r2SCAN+rVV10 predicts that O3 on amorphous SiO2 with 4.1 Si-CH3 groups/nm² (coverage 0.69 per nm², intact) (remark: one small patch, and a learned potential made the glass; at best metastable, as a reacted form is lower in r2SCAN+rVV10) has a d_min(O_ads···O_surf), nonbonded of 2.83 angstrom and a largest adsorption-induced change in O-O bond length of 0.005 angstrom.